Simulation summary

1. Np1 O6 Pb2 Tl2 (space group #12): r²SCAN local magnetic moment on Np 1.00 μ_B
2. Ca1 Cl6 Pu1 (space group #148): r2SCAN+rVV10 local magnetic moment on Pu 3.86 μ_B
3. Mg1 Nb1 O6 Sr2 (space group #225): r²SCAN local magnetic moment on Nb -0.04 μ_B, local magnetic moment on O 0.17 μ_B
4. Ba3 Fe2 O9 Sn1 (space group #164): r2SCAN+U local magnetic moment on Fe 3.61 μ_B